an SnS-type monolayer of SnSe, at -2% biaxial strain, relaxed from a polar start by PBEsol with spin-orbit coupling (remark: not checked against measurements; it has no polar well) → vacuum-aligned VBM (upper-side vacuum as zero, at 0.84 of the Γ-to-Y path) -3.919 eV, conduction band minimum relative to the vacuum above (at 0.84 of the way from Γ to X) -3.420 eV
gaseous HBr, name: hydrogen bromide by binary-encounter-Bethe (BEB) theory on Hartree-Fock orbitals with an ωB97M-V threshold (remark: not checked against measurements) → total ionisation cross section σ$_{ion}$ for 100 eV electrons 4.27 Å², total ionisation cross section σ$_{ion}$ for 200 eV electrons 3.18 Å², total ionisation cross section σ$_{ion}$ for 500 eV electrons 1.77 Å², total ionisation cross section σ$_{ion}$ for 1000 eV electrons 1.05 Å²
hydroxyl-terminated α-Al$_{2}$O$_{3}$(0001) at a bridging OH coverage of 15.3 nm⁻², surface Al atom (bonded to 5 O; 1.4 Å below the adsorbate-free surface's top heavy atom) beside intact adsorbed WF6, coverage 0.73 × 10¹⁴ cm⁻² by r2SCAN ΔSCF on r2SCAN+rVV10 geometries (remark: its lab check passed, but had no case like this; a bond of the surface opens) → ΔBE(Al 2p3/2) vs. the substrate peak 0.49 eV, initial-state term of ΔE$_{B}$(Al 2p3/2) relative to the substrate line 0.30 eV, final-state contribution to the Al 2p3/2 core-level shift relative to the substrate peak 0.19 eV
surface reaction MoOCl_ads → MoO_ads + Cl_ads on single-crystal Mo(321) by optB88-vdW//rev-vdW-DF2 (remark: this method puts whole depositions too far uphill) → reaction energy at infinite separation of the adsorbed species -0.42 eV
the reaction Ir(EtCp)(chd)* + O* → Ir(cyclo[CH2CHCHCHCHCH])(EtCp)* + OH* on Ir(211), chd: 1,3-cyclohexadiene by RPBE//rev-vdW-DF2 (remark: a much lower path may exist) → activation barrier with respect to the separately adsorbed reactants 2.23 eV
monoclinic ZrO2(010) between TiN(001) electrodes, Zr atom (bonded to 7 O at 2.06 to 2.61 Å; 5.3 Å into the monoclinic ZrO2(010) from the electrode's outer plane) in a stack by r2SCAN (remark: one small model of the interface; the stack has a lower, rebuilt form; the stack's own moments are left out) → Zr Bader charge (ground state) 2.68 e
the reaction Ni(CH2CHCH2)2* → Ni(CH2CHCH2)(CH2CHCH)* + H* on Ni(111) by r2SCAN+rVV10//rev-vdW-DF2 (remark: the same calculation in rev-vdW-DF2 missed its lab check; it probably has a faster way to split) → barrier height from the adsorbed reactant to the transition state 0.54 eV, TS energy vs. gas-phase reactant -1.81 eV
amorphous SiO$_{2}$ with 4.1 OH/nm², reaction O-H* + (O)2GaEt* → (O)3Ga* + C2H6 (later ligand exchange; following O-H* + GaEt3 → O-GaEt2* + C2H6 and then O-H* + O-GaEt2* → (O)2GaEt* + C2H6; the grafted Ga is bonded to two O of the surface), cell cross-section 1.45 nm² parallel to the surface by transition-state theory on ωB97M-V//r2SCAN+rVV10 (remark: r2SCAN+rVV10 missed its lab check on barriers; may be largely strain; one patch of a glass that a learned potential made) → log10 of the rate coefficient for crossing the barrier, in s⁻¹, at 100 °C -13.2, log10 of the rate coefficient for crossing the barrier, in s⁻¹, at 200 °C -7.8, log10 of the rate coefficient for crossing the barrier, in s⁻¹, at 300 °C -4.3, log10 of the rate coefficient for crossing the barrier, in s⁻¹, at 400 °C -1.8
gaseous RuBr4, name: ruthenium tetrabromide by binary-encounter-Bethe (BEB) theory on Hartree-Fock orbitals with an ωB97M-V threshold (remark: not checked against measurements; Hartree-Fock's electronic state may differ from DFT's) → maximum total ionisation cross section by electron impact 19.5 Å², peak position of the electron-impact ionization cross section 66 eV
native copper oxide modeled as Cu$_{2}$O(100) with 5.6 bridging OH nm⁻², tricarbonyl(trimethylenemethane)ruthenium adsorbed on a full inhibitor layer of acetic acid (bound by AcOH + OH* → C2H3O2* + H2O; 5.6 per nm²), supercell area 1.43 nm², p$_{gas}$ = 10 Pa by transition-state theory on rev-vdW-DF2//r2SCAN+rVV10 (remark: not checked against measurements; with estimated vibrations) → log10 of the equilibrium fractional coverage by the intact molecule at 250 °C, ignoring reactions -10.9
bcc Mo(110) capped with a thin melt-quenched Si$_{3}$N$_{4}$ layer, layer loading 50 atoms per square nanometre, mean of 2 model structures, 112 Å² cell in plane by r2SCAN (remark: not checked against measurements; a learned potential made the layer) → k∥-conserving fraction of electron reflection 0.31, fraction of electrons undergoing interband reflection 0.43
hydroxylated m-ZrO$_{2}$($\bar{1}$11) surface (4.5 bridging OH/nm²), reaction [C2H3O2]* + Ru(tmm)(CO)3 → [C2H3O2]Ru(tmm)(CO)2* + CO (Ru(tmm)(CO)3 = tricarbonyl(trimethylenemethane)ruthenium) at a full inhibitor layer of acetic acid (bound by AcOH + OH* → C2H3O2* + H2O; 4.5 per nm²), supercell area 1.33 nm², p$_{gas}$ = 10 Pa by transition-state theory on HSE06-D3(BJ)//r2SCAN+rVV10 (remark: not checked against measurements; with estimated vibrations) → Arrhenius E$_{a}$ of the reaction from the adsorbed state at 250 °C 2.18 eV, log10 of the first-order rate constant for reaction of the adsorbed species, in s⁻¹, at 250 °C -7.9, log k$_{b}$ (base 10, backward reaction, s⁻¹) at 250 °C 9.2, E$_{a}$ for desorption of the gaseous product (Arrhenius, 250 °C) 0.37 eV, log10 of the rate coefficient for desorption of the gaseous product in s⁻¹ at 250 °C 10.7, base-10 logarithm of the reactive sticking coefficient, 250 °C -18.8